Relaxed structures from a DFT study of Au on Ga's site at the As core of the Frank partial of vacancy type in GaAs (F-43m)

They can include metastable forms and reference structures, such as a clean host or a free molecule. Learned potentials proposed many of the starting structures, and made any amorphous part.

The defect in the dipole's cell (As308AuGa307, charge -1, net moment 1 μB), relaxed in r2SCAN:
616
Lattice="21.3215 -21.2769 -1.8854 20.0624 21.2769 1.9412 0 0 16.0337" pbc="T T T"
Ga 10.264 -3.626 -0.05
Ga 23.985 -14.354 0.038
As 24.007 -11.887 0.041
Ga 26.343 -11.072 0.005
As 26.314 -8.603 0.031
Ga 28.547 -7.601 0.013
As 33.07 -7.419 0.044
Ga 7.86 -6.655 0.039
As 28.508 -5.193 0.032
Ga 24.015 -4.553 0.042
As 7.901 -4.194 0.027
Ga 30.549 -3.867 0.045
Ga 3.342 -2.983 0.03
As 24.098 -2.116 0.039
Ga 29.532 -1.689 0.042
Ga 26.358 -1.224 0.023
As 3.478 -0.506 0.044
As 37.707 -0.347 0.048
As 19.106 -18.339 0.089
Ga 21.497 -17.583 0.089
As 21.611 -15.12 0.064
Ga 16.956 -14.1 0.073
As 17.013 -11.635 0.066
Ga 19.363 -10.952 0.061
Ga 12.435 -10.409 0.075
As 19.389 -8.5 0.059
As 12.448 -7.956 0.084
Ga 21.715 -7.762 0.05
Ga 14.816 -7.391 0.056
Ga 35.274 -6.241 0.059
As 21.712 -5.314 0.051
As 14.842 -4.958 0.056
Ga 17.187 -4.327 0.061
As 35.278 -3.716 0.055
Ga 37.636 -2.842 0.057
As 17.232 -1.906 0.079
Ga 19.548 -1.173 0.064
Ga 12.629 -0.6 0.079
Au 11.072 4.402 0.511
As 12.513 1.76 0.85
Ga 9.466 7.6 1.807
Ga 7.426 3.506 1.916
As 7.415 6.121 1.937
As 14.089 7.72 1.937
As 9.537 10.073 1.881
Ga 11.694 11.366 1.922
Ga 27.493 -14.319 2.013
As 27.502 -11.807 2.038
Ga 22.845 -11.058 2.048
Ga 29.698 -10.597 2.022
As 29.766 -8.133 2.042
Ga 25.171 -7.784 2.038
As 25.156 -5.328 2.044
Ga 27.408 -4.379 2.034
As 4.488 -3.866 2.032
Ga 6.871 -3.206 2.039
As 27.717 -1.946 2.037
As 13.685 -1.705 2.048
Ga 22.99 -1.255 2.048
As 7.129 -0.719 2.032
As 34.063 -0.293 2.042
Ga 4.798 0.293 2.018
Ga 31.87 1 2.031
As 22.979 1.174 2.043
Ga 25.286 1.951 2.033
As 4.978 2.791 2.004
As 32.155 3.481 2.021
Ga 34.541 4.036 2.023
As 25.292 4.358 2.022
As 18.491 4.535 2.017
Ga 27.639 4.923 2.019
Ga 20.791 5.302 2.012
As 34.659 6.521 2.01
As 27.724 7.355 2.004
As 20.838 7.74 1.994
Ga 30.104 7.859 2.006
Ga 23.153 8.473 1.997
Ga 16.338 8.606 1.979
As 30.128 10.314 1.997
As 23.185 10.914 1.983
As 16.321 11.048 1.963
Ga 25.525 11.591 1.987
Ga 18.621 11.871 1.972
As 25.558 14.035 1.975
As 18.638 14.327 1.959
Ga 20.974 15.097 1.967
As 21.035 17.554 1.958
As 22.679 -18.413 2.098
Ga 17.939 -17.487 2.091
As 25.14 -15.162 2.059
As 18.077 -15.009 2.076
Ga 20.445 -14.28 2.069
As 20.501 -11.816 2.063
As 13.556 -11.338 2.068
Ga 15.91 -10.718 2.071
As 22.856 -8.596 2.052
As 15.929 -8.267 2.07
As 8.959 -7.579 2.05
Ga 18.278 -7.624 2.064
Ga 11.308 -6.97 2.057
Ga 31.894 -6.758 2.05
As 18.295 -5.186 2.065
As 11.316 -4.488 2.054
Ga 20.611 -4.459 2.058
As 31.884 -4.248 2.05
Ga 13.72 -4.106 2.058
Ga 34.052 -2.919 2.053
As 20.681 -2.02 2.057
Ga 16.064 -1.065 2.063
Ga 38.948 0.458 2.05
As 16.224 1.331 2.061
Ga 18.497 2.106 2.051
Ga 13.964 5.332 2.183
As 11.588 4.903 2.842
As 12.705 1.573 3.336
As 10.831 7.051 3.734
Ga 12.922 8.359 3.934
As 12.902 10.776 3.944
As 19.961 20.874 3.946
Ga 26.302 -11.058 4.047
As 12.452 -7.941 4.038
Ga 28.521 -7.574 4.042
As 28.495 -5.175 4.047
Ga 3.345 -2.972 4.026
Ga 29.529 -1.688 4.022
Ga 19.548 -1.164 4.048
As 3.485 -0.489 3.997
Ga 1.154 0.392 3.994
As 30.529 0.506 4.04
Ga 35.356 0.525 4.037
As 26.387 1.151 4.048
Ga 21.845 2.017 4.044
Ga 15.032 2.143 3.999
As 8.536 2.585 4.03
As 35.617 3.055 4.031
Ga 3.756 3.636 3.978
As 28.73 4.117 4.043
As 21.894 4.452 4.025
Ga 31.119 4.48 4.038
Ga 24.204 5.189 4.037
As 31.215 6.936 4.016
Ga 33.581 7.48 4.018
As 24.268 7.618 4.001
As 17.446 7.789 3.995
Ga 26.609 8.269 3.987
Ga 19.739 8.589 4.004
As 26.644 10.701 3.985
As 19.754 11.035 3.982
Ga 29.018 11.241 3.998
Ga 15.146 11.801 3.964
Ga 22.077 11.789 3.987
As 22.115 14.242 3.974
As 15.152 14.274 3.951
Ga 24.467 14.947 3.983
Ga 17.469 15.138 3.961
As 17.5 17.606 3.951
Ga 19.867 18.398 3.957
As 19.106 -18.341 4.099
Ga 21.496 -17.586 4.101
As 21.595 -15.122 4.081
Ga 23.957 -14.353 4.068
Ga 16.959 -14.106 4.08
As 23.983 -11.886 4.064
As 17.018 -11.64 4.072
Ga 19.369 -10.954 4.071
Ga 12.442 -10.395 4.056
As 26.298 -8.593 4.051
As 19.392 -8.502 4.068
Ga 21.719 -7.766 4.061
Ga 14.816 -7.368 4.077
As 33.071 -7.436 4.057
Ga 7.862 -6.652 4.058
Ga 35.274 -6.249 4.066
As 21.715 -5.318 4.061
As 14.835 -4.929 4.08
Ga 24.019 -4.559 4.054
Ga 17.185 -4.319 4.067
As 7.899 -4.185 4.062
Ga 30.547 -3.865 4.051
As 35.276 -3.722 4.055
Ga 37.633 -2.844 4.065
As 24.096 -2.121 4.056
As 17.232 -1.897 4.051
Ga 26.357 -1.23 4.051
Ga 12.679 -0.748 4.083
As 37.704 -0.348 4.052
Ga 8.226 0.089 4.131
As 19.542 1.268 4.079
As 15.195 4.528 4.092
Ga 17.451 5.357 4.054
Ga 10.266 -3.65 4.161
Ga 10.977 3.096 4.331
As 10.341 -1.228 4.794
Ga 28.604 1.827 4.801
Ga 9.539 7.398 5.816
As 7.36 6.143 5.901
As 13.999 7.533 5.949
As 9.586 9.933 5.865
Ga 11.684 11.346 5.945
Ga 27.502 -14.326 6.047
As 27.508 -11.815 6.049
Ga 29.721 -10.639 6
As 29.776 -8.164 6.025
As 4.465 -3.862 6.037
As 34.122 -0.324 6.049
Ga 4.658 0.327 6.021
Ga 31.928 0.878 6.04
As 22.929 1.165 6.048
Ga 25.208 1.914 6.04
As 4.945 2.809 5.991
As 32.151 3.417 6.029
Ga 7.37 3.587 6.001
Ga 34.526 4.027 6.033
As 25.327 4.342 6.027
Ga 27.66 5.058 6.024
Ga 20.815 5.292 6.046
As 34.659 6.513 6.024
As 27.711 7.454 6.011
As 20.861 7.734 6.003
Ga 30.108 7.879 6.013
Ga 16.254 8.522 5.989
Ga 23.171 8.478 6.006
As 30.138 10.33 6.004
As 23.193 10.918 5.992
As 16.288 10.987 5.97
Ga 25.537 11.576 5.997
Ga 18.595 11.844 5.981
As 25.565 14.026 5.989
As 18.626 14.308 5.968
Ga 20.967 15.091 5.973
As 21.035 17.553 5.962
As 22.686 -18.411 6.109
Ga 17.936 -17.485 6.099
As 25.145 -15.16 6.075
As 18.076 -15.006 6.09
Ga 20.443 -14.278 6.089
As 20.501 -11.814 6.08
As 13.546 -11.317 6.073
Ga 22.845 -11.055 6.078
Ga 15.909 -10.729 6.075
As 22.857 -8.594 6.07
As 15.93 -8.283 6.069
Ga 25.171 -7.784 6.066
As 8.979 -7.587 6.058
Ga 18.275 -7.626 6.071
Ga 11.362 -7.096 6.07
Ga 31.891 -6.758 6.056
As 25.157 -5.327 6.062
As 18.288 -5.188 6.07
As 11.408 -4.668 6.071
Ga 20.604 -4.462 6.063
Ga 27.41 -4.378 6.06
As 31.883 -4.244 6.055
Ga 13.737 -3.995 6.079
Ga 6.831 -3.182 6.058
Ga 34.066 -2.937 6.06
As 20.648 -2.025 6.063
As 27.735 -1.947 6.052
As 13.839 -1.543 6.098
Ga 22.962 -1.264 6.055
Ga 16.192 -1.024 6.073
As 6.915 -0.654 6.075
Ga 38.954 0.456 6.058
As 16.04 1.379 6.112
Ga 18.377 2.115 6.071
As 18.518 4.539 6.076
Ga 13.901 5.075 6.074
As 12.125 3.401 6.44
As 10.377 -1.194 7.324
Ga 28.603 1.83 7.274
As 10.703 6.886 7.833
Ga 8.325 0.198 7.949
Ga 12.835 8.222 7.942
As 12.878 10.683 7.945
As 7.914 -4.188 8.038
Ga 10.275 -3.624 7.973
Ga 3.347 -2.967 8.041
Ga 26.353 -1.223 8.041
As 3.486 -0.483 8.048
Ga 1.153 0.393 8.029
As 30.527 0.507 8.039
As 26.386 1.158 8.035
As 8.581 2.811 8.027
As 35.617 3.052 8.037
Ga 3.766 3.64 7.998
As 28.728 4.124 8.012
As 21.915 4.448 8.05
Ga 31.119 4.481 8.017
Ga 24.219 5.188 8.021
As 31.215 6.937 8.016
Ga 33.577 7.495 8.021
As 24.271 7.617 8.016
As 17.45 7.788 7.99
Ga 26.611 8.266 8.034
Ga 19.743 8.585 7.996
As 26.644 10.697 8.012
As 19.753 11.032 7.985
Ga 29.016 11.237 8.008
Ga 15.114 11.767 7.964
Ga 22.076 11.788 7.992
As 22.111 14.242 7.98
As 15.141 14.254 7.959
Ga 24.461 14.947 7.984
Ga 17.461 15.13 7.967
As 17.499 17.602 7.957
Ga 19.871 18.4 7.964
As 19.984 20.877 7.953
As 19.104 -18.339 8.104
Ga 21.492 -17.581 8.107
As 21.61 -15.119 8.095
Ga 23.983 -14.351 8.098
Ga 16.958 -14.1 8.092
As 24.009 -11.886 8.083
As 17.014 -11.634 8.084
Ga 26.348 -11.076 8.091
Ga 19.364 -10.95 8.082
Ga 12.437 -10.407 8.09
As 26.317 -8.608 8.068
As 19.388 -8.498 8.077
As 12.451 -7.953 8.099
Ga 21.714 -7.761 8.073
Ga 28.555 -7.617 8.058
Ga 14.817 -7.385 8.065
As 33.069 -7.437 8.059
Ga 7.868 -6.655 8.054
Ga 35.27 -6.25 8.075
As 21.709 -5.312 8.069
As 28.513 -5.204 8.054
As 14.841 -4.951 8.059
Ga 24.012 -4.552 8.062
Ga 17.186 -4.321 8.077
Ga 30.548 -3.867 8.061
As 35.276 -3.723 8.07
Ga 37.633 -2.846 8.073
As 24.092 -2.115 8.057
As 17.228 -1.899 8.099
Ga 29.53 -1.689 8.053
Ga 19.546 -1.171 8.082
Ga 12.699 -0.591 8.083
As 37.703 -0.349 8.063
Ga 35.356 0.523 8.061
As 19.55 1.261 8.051
Ga 21.851 2.013 8.056
Ga 10.712 4.387 8.144
As 15.122 4.531 8.113
Ga 17.393 5.359 8.08
Ga 14.954 2.127 8.223
As 12.6 1.74 8.854
Ga 9.45 7.583 9.777
As 7.373 6.151 9.943
As 9.534 10.042 9.932
Ga 11.691 11.344 9.944
As 4.497 -3.856 10.041
Ga 6.884 -3.193 10.037
As 7.155 -0.688 10.014
Ga 4.801 0.296 10.027
Ga 31.87 1 10.047
As 4.956 2.796 10.016
As 32.155 3.481 10.037
Ga 7.365 3.567 10.022
Ga 34.541 4.036 10.039
As 25.293 4.359 10.045
Ga 27.64 4.923 10.039
As 34.66 6.521 10.027
As 27.726 7.355 10.022
As 14.084 7.671 9.953
As 20.845 7.741 10.013
Ga 30.106 7.858 10.023
Ga 23.159 8.476 10.015
Ga 16.33 8.594 9.983
As 30.131 10.312 10.013
As 23.19 10.918 10
As 16.31 11.036 9.973
Ga 25.53 11.595 10.004
Ga 18.613 11.867 9.984
As 25.564 14.04 9.99
As 18.637 14.324 9.974
Ga 20.975 15.1 9.982
As 21.039 17.559 9.973
As 22.673 -18.415 10.11
Ga 17.94 -17.486 10.109
As 25.181 -15.17 10.101
As 18.077 -15.008 10.097
Ga 27.566 -14.351 10.099
Ga 20.445 -14.281 10.097
As 20.499 -11.816 10.086
As 27.566 -11.833 10.097
As 13.555 -11.338 10.083
Ga 22.843 -11.057 10.082
Ga 15.908 -10.714 10.086
As 22.857 -8.595 10.074
As 15.926 -8.263 10.083
As 29.792 -8.172 10.066
Ga 25.172 -7.783 10.069
As 8.961 -7.583 10.064
Ga 18.275 -7.62 10.081
Ga 11.309 -6.972 10.073
Ga 31.891 -6.762 10.068
As 25.156 -5.326 10.063
As 18.29 -5.181 10.083
As 11.321 -4.49 10.075
Ga 20.607 -4.455 10.075
Ga 27.409 -4.379 10.051
As 31.888 -4.249 10.06
Ga 13.729 -4.117 10.07
Ga 34.051 -2.919 10.067
As 20.676 -2.017 10.077
As 27.716 -1.947 10.05
As 13.691 -1.723 10.074
Ga 22.985 -1.253 10.066
Ga 16.065 -1.068 10.097
As 34.063 -0.292 10.057
Ga 38.945 0.459 10.063
As 22.975 1.176 10.063
As 16.239 1.327 10.114
Ga 25.284 1.952 10.051
Ga 18.508 2.098 10.08
As 18.515 4.529 10.075
Ga 13.985 5.271 10.123
Ga 20.808 5.302 10.051
Ga 29.811 -10.659 10.172
As 11.572 4.744 10.495
As 12.755 1.459 11.409
As 10.859 6.88 11.605
Ga 12.888 8.327 11.936
Ga 3.341 -2.984 12.035
Ga 29.534 -1.691 12.034
As 3.474 -0.508 11.994
Ga 1.15 0.389 12.002
As 8.508 2.536 12.037
As 35.618 3.056 12.048
Ga 3.747 3.628 12.012
As 31.215 6.935 12.033
Ga 33.58 7.48 12.034
As 24.268 7.617 12.021
As 17.433 7.789 12.007
Ga 26.609 8.268 12.005
Ga 19.73 8.585 12.015
As 26.643 10.7 12.002
As 12.883 10.763 11.968
As 19.749 11.034 11.995
Ga 29.019 11.237 12.013
Ga 15.125 11.787 11.971
Ga 22.074 11.79 12
As 22.117 14.245 11.989
As 15.149 14.266 11.965
Ga 24.471 14.952 11.995
Ga 17.465 15.135 11.975
As 17.498 17.604 11.965
Ga 19.865 18.397 11.971
As 19.957 20.873 11.957
As 19.109 -18.34 12.117
Ga 21.501 -17.588 12.121
As 21.609 -15.124 12.101
Ga 23.979 -14.361 12.096
Ga 16.955 -14.104 12.097
As 23.997 -11.892 12.084
As 17.012 -11.638 12.089
Ga 26.328 -11.077 12.072
Ga 19.362 -10.952 12.088
Ga 12.441 -10.397 12.072
As 26.312 -8.604 12.069
As 19.388 -8.5 12.083
As 12.451 -7.945 12.054
Ga 21.715 -7.762 12.077
Ga 28.538 -7.58 12.052
Ga 14.815 -7.372 12.095
As 33.09 -7.401 12.069
Ga 7.856 -6.661 12.067
Ga 35.284 -6.231 12.08
As 21.712 -5.314 12.077
As 28.499 -5.179 12.058
As 14.833 -4.935 12.102
Ga 24.016 -4.554 12.068
Ga 17.182 -4.322 12.09
As 7.891 -4.197 12.064
Ga 30.551 -3.869 12.062
As 35.282 -3.71 12.069
Ga 37.637 -2.837 12.08
As 24.097 -2.117 12.071
As 17.228 -1.9 12.083
Ga 19.544 -1.166 12.073
Ga 26.359 -1.229 12.066
Ga 12.678 -0.823 12.147
As 37.707 -0.343 12.068
Ga 8.215 0.053 12.142
As 30.531 0.505 12.056
Ga 35.358 0.526 12.053
As 26.389 1.152 12.064
As 19.544 1.266 12.111
Ga 21.846 2.015 12.069
Ga 15.026 2.135 12.053
Ga 10.984 2.979 12.136
As 28.733 4.116 12.061
As 21.897 4.45 12.062
As 15.109 4.531 12.123
Ga 31.121 4.479 12.055
Ga 24.206 5.189 12.064
Ga 17.388 5.354 12.075
Ga 10.257 -3.668 12.184
As 10.325 -1.258 12.828
Ga 28.606 1.826 12.817
Ga 9.95 6.176 13.791
Ga 29.816 -10.643 13.915
As 7.446 5.919 13.934
As 9.79 9.797 13.928
Ga 27.608 -14.361 14.045
As 27.577 -11.834 14.041
As 29.787 -8.161 14.039
Ga 4.624 0.273 14.032
As 4.905 2.735 14.002
As 32.153 3.416 14.047
As 25.333 4.34 14.047
Ga 27.664 5.058 14.042
As 34.657 6.513 14.041
As 27.71 7.454 14.029
As 14.011 7.628 13.968
As 20.846 7.731 14.019
Ga 30.107 7.878 14.031
Ga 23.16 8.473 14.022
Ga 16.268 8.566 14
As 30.136 10.329 14.022
As 23.185 10.913 14.007
As 16.292 11.02 13.985
Ga 11.634 11.398 13.962
Ga 25.529 11.571 14.012
Ga 18.598 11.855 13.994
As 25.557 14.02 14.004
As 18.628 14.315 13.983
Ga 20.967 15.091 13.988
As 21.032 17.55 13.976
As 22.693 -18.414 14.13
Ga 17.938 -17.485 14.117
As 25.206 -15.173 14.078
As 18.073 -15.007 14.104
Ga 20.44 -14.28 14.099
As 20.497 -11.815 14.091
As 13.543 -11.317 14.091
Ga 22.839 -11.054 14.081
Ga 15.906 -10.729 14.093
As 22.856 -8.593 14.08
As 15.928 -8.284 14.089
Ga 25.171 -7.778 14.067
As 8.971 -7.59 14.074
Ga 18.273 -7.628 14.088
Ga 11.356 -7.107 14.087
Ga 31.888 -6.75 14.064
As 25.158 -5.322 14.072
As 18.288 -5.192 14.089
As 11.402 -4.685 14.092
Ga 20.603 -4.463 14.081
Ga 27.411 -4.374 14.066
As 31.884 -4.236 14.073
Ga 13.734 -4.021 14.11
As 4.446 -3.883 14.052
Ga 6.812 -3.219 14.063
Ga 34.067 -2.933 14.076
As 20.652 -2.027 14.082
As 27.74 -1.945 14.065
Ga 22.965 -1.265 14.073
Ga 16.173 -1.028 14.101
As 6.873 -0.719 14.061
As 34.125 -0.322 14.067
Ga 38.958 0.457 14.075
Ga 31.93 0.878 14.057
As 22.934 1.163 14.068
Ga 25.213 1.912 14.058
Ga 18.365 2.115 14.099
Ga 7.327 3.415 14.093
Ga 34.527 4.026 14.051
As 11.499 4.249 14.116
As 18.469 4.541 14.096
Ga 13.788 5.209 14.057
Ga 20.779 5.291 14.065
As 13.827 -1.577 14.16
As 16.027 1.378 14.158
Ga 28.606 1.829 15.29
As 10.312 -1.206 15.354
As 10.804 7.011 15.929
Ga 8.188 0.172 15.97
Ga 1.156 0.391 16.049
As 8.64 2.619 16.019
Ga 3.781 3.62 16.016
As 28.731 4.124 16.029
Ga 31.121 4.481 16.035
Ga 24.213 5.187 16.032
As 31.214 6.937 16.034
Ga 33.576 7.495 16.039
As 24.265 7.615 16.031
As 17.426 7.783 16.006
Ga 26.606 8.264 16.05
Ga 12.857 8.354 15.96
Ga 19.725 8.575 16.014
As 26.638 10.695 16.028
As 12.908 10.788 15.952
As 19.742 11.024 16.001
Ga 29.01 11.236 16.025
Ga 15.138 11.811 15.991
Ga 22.066 11.778 16.008
As 22.101 14.23 15.997
As 15.157 14.286 15.976
Ga 24.448 14.933 16.001
Ga 17.472 15.147 15.985
As 17.506 17.615 15.974
Ga 19.876 18.404 15.981
As 19.989 20.879 15.969
As 30.529 0.507 16.056
Ga 35.358 0.524 16.079
As 26.391 1.156 16.052
As 19.551 1.259 16.067
Ga 21.851 2.012 16.072
As 35.618 3.052 16.055
As 21.907 4.446 16.055
As 14.966 4.547 16.116
Ga 17.281 5.349 16.077
Ga 14.887 2.137 16.241
